DFT-r2SCAN predicts that the (100) surface of Ca4Bi2O (space group I4/mmm) (4.7 Å film) (remark: doubtful: it includes the strain energy of another functional's geometry) has a surface formation energy of 0.8 J/m².
DFT-PBE gives the (11$\bar{2}$0) facet of ordered HgS$_{0.5}$Se$_{0.5}$ (space group P3m1) (film 6.4 angstroms in thickness) (remark: doubtful: it includes the strain energy of another functional's geometry) a surface formation energy of 0.1 J/m².
AM05 predicts that the (11$\bar{2}$0) facet of ordered Cd$_{0.5}$Hg$_{0.5}$Se$_{0.5}$Te$_{0.5}$ (space group R3m) (film 6.7 angstroms in thickness) has a surface formation energy of 0.3 J/m².
PBE+D3 predicts that the (11-20) surface of CdHgTe2 (space group P3m1) (9.2 Å film) has a surface formation energy of 0.3 J/m².
r2SCAN+D3(BJ)-ATM predicts that the (110) surface of Ga2AlSb3 (space group C2221) (5.8 Å film) (remark: doubtful: it includes the strain energy of another functional's geometry) has a surface formation energy of 0.9 J/m².
DFT-r2SCAN gives the (10$\bar{1}$0) facet of Ti$_2$CN (space group P$\bar{3}$m1) (film 5.2 angstroms in thickness) (remark: doubtful: it includes the strain energy of another functional's geometry) a surface formation energy of 2.5 J/m².
PET-OMAD-S (machine-learned potential) predicts that the (0 0 1) facet of tetragonal WSi$_2$ (space group I4/mmm) (film 3.9 angstroms in thickness) has a surface formation energy of 2.5 J/m².
SevenNet-0 (machine-learned potential) predicts that the (10$\bar{1}$0) facet of CoAgSb$_2$ (space group P$\bar{3}$m1) (film 13.9 angstroms in thickness) has a surface formation energy of 0.6 J/m².
DFT-PBE predicts that the (11$\bar{2}$0) facet of ordered SnSe$_{0.5}$Te$_{0.5}$ (space group R$\bar{3}$m) (film 4.3 angstroms in thickness) (remark: doubtful: it includes the strain energy of another functional's geometry) has a surface formation energy of 0.1 J/m².
EAM (force field) gives the (111) surface of CuAl3 (space group Pm-3m) (9.0 Å film) a surface formation energy of 1.1 J/m².
DFT (LDA) gives the (10$\bar{1}$0) facet of NiAs-type SnCu (film 10.6 angstroms in thickness) a surface formation energy of 1.1 J/m².
DFT (LDA) predicts that the (1 0 0) facet of ordered Si$_{1.5}$Ge$_{0.5}$C (space group I$\bar{4}$m2) (film 6.5 angstroms in thickness) (remark: doubtful: it includes the strain energy of another functional's geometry) has a surface formation energy of 1.6 J/m².